Computed values

crystal, symmetry, theory, result
ClCrPo, No. 59, r2SCAN+rVV10, E_f -0.78 eV per atom
La4LiO8Pd, No. 65, r2SCAN, E_f -2.98 eV per atom
Sr2ZnAl3, Cm, r2SCAN, imaginary part of the interband dielectric function at 0.5 eV 23; imaginary part of the interband dielectric function at 0.75 eV 19; imaginary part of the interband dielectric function at 1 eV 20; imaginary part of the interband dielectric function at 1.25 eV 21; imaginary part of the interband dielectric function at 1.5 eV 26; imaginary part of the interband dielectric function at 2 eV 30
CaCrF5, C2/c, r2SCAN+U, Ca-site Vzz -2.42 ×10²¹ V/m²; EFG asymmetry parameter η at the Ca site 0.57; Ca NQCC (absolute value) 2.39 MHz; highest NQR transition frequency for Ca 0.495 MHz; Cr-site Vzz 5.21 ×10²¹ V/m²; EFG asymmetry parameter η at the Cr site 0.96
AuCoMn4N2, No. 187, r2SCAN, Mn–N nearest-neighbor distance 2.02 Å; Mn–Co nearest-neighbor distance 2.56 Å; Mn–Au nearest-neighbor distance 2.81 Å
Ba2MgZnBi4, I-4m2, r2SCAN+rVV10, mean Bader effective charge QB of Ba 1.25 e; mean Bader effective charge QB of Mg 1.54 e; mean Bader effective charge QB of Zn 0.10 e; mean Bader effective charge QB of Bi -1.04 e
RbAuUSeS2, Cmcm, r2SCAN+rVV10, electron effective mass along a 2.0 m0; electron effective mass along the c axis 2.8 m0
BiIn, No. 129, HSE06, theoretical Eg^SOC 0.00 eV
Li5H4F, R-3m, r2SCAN, E_f -1.00 eV per atom
AgBaMgSr, No. 216, r2SCAN, occupation n_5p per Ba atom 6.0; EF-referenced center of mass of the occupied Ba 5p partial DOS -14.07 eV; occupation n_4d per Ag atom 9.9; EF-referenced center of mass of the occupied Ag 4d partial DOS -4.47 eV
Al13La4, No. 12, r2SCAN, modulus of rigidity (G) 37.4 GPa; Young's modulus of elasticity 94.4 GPa; Poisson's ratio 0.26; ρ_calc 3.98 g/cm^3; bulk modulus (K) 65.6 GPa; A^U 1.5
C2H8Cl2N4NiS2, No. 9, r2SCAN+rVV10, average QTAIM atomic volume of Ni 12.8 Å^3; average QTAIM atomic volume of C 6.2 Å^3; average QTAIM atomic volume of N 16.0 Å^3; average QTAIM atomic volume of H 3.2 Å^3; average QTAIM atomic volume of S 28.0 Å^3; average QTAIM atomic volume of Cl 31.5 Å^3